Within GGA-PBE, WMoO6 (P4/mmm) (remark: doubtful) is found to have a density of states within about 0.2 eV of the Fermi energy of 0.074 states/eV per atom.

Within GGA-PBE, CaF2-type nickel disilicide is found to have a density of states within about 0.2 eV of the Fermi energy of 0.304 states/eV per atom, a mean magnitude of the group velocity on the Fermi surface of 6.856 10⁵ m/s, a G_H of 47.34 GPa, a Young's modulus (Voigt–Reuss–Hill average) of 128.1 GPa, a C11 of 181.2 GPa and a C12 of 126.9 GPa.

Within WC, PdNiGe2 (Pmc21) (-4.5% biaxial strain in the (001) plane) is found to have a density of states within about 0.2 eV of the Fermi energy of 0.283 states/eV per atom.

NbZrSrBaO6 (No. 216) (+1.6% biaxial strain parallel to (110), zero out-of-plane strain) was studied in RPBE, where its density of states within about 0.2 eV of the Fermi energy equals 0.217 states/eV per atom.

Within rSCAN, PbSi5 (P3m1) is found to have a density of states within about 0.2 eV of the Fermi energy of 0.121 states/eV per atom.

PtCoRuSi6 (No. 44) was studied in LAK, where its density of states within about 0.2 eV of the Fermi energy equals 0.170 states/eV per atom.

Within GGA-PBEsol, RhRu2 (No. 71) is found to have a density of states within about 0.2 eV of the Fermi energy of 1.114 states/eV per atom and a mean magnitude of the group velocity on the Fermi surface of 4.722 10⁵ m/s.

2H-niobium diselenide was studied in DFT-LDA, where its density of states within about 0.2 eV of the Fermi energy equals 0.905 states/eV per atom.

Within WC, delta-titanium hydride (No. 225) ((110) plane strained biaxially by -0.75%) is found to have a density of states within about 0.2 eV of the Fermi energy of 0.556 states/eV per atom and a mean magnitude of the group velocity on the Fermi surface of 1.934 10⁵ m/s.

Within GGA-PBE, Ru7Co (P4/mmm) (+1.6% uniaxial strain along [001]) is found to have a density of states within about 0.2 eV of the Fermi energy of 1.128 states/eV per atom.

VReSTe3 (P3m1) (at 2 GPa) was studied in DFT-LDA, where its density of states within about 0.2 eV of the Fermi energy equals 0.948 states/eV per atom.

ordered Zr0.5Ti0.5Si (No. 26) ((001) plane strained biaxially by +2.4%) was studied in GGA-PBEsol, where its density of states within about 0.2 eV of the Fermi energy equals 0.307 states/eV per atom, its E_strained − E_unstrained equals 15.38 meV atom⁻¹ and its average in-plane stress (tensile positive) equals 6.280 GPa.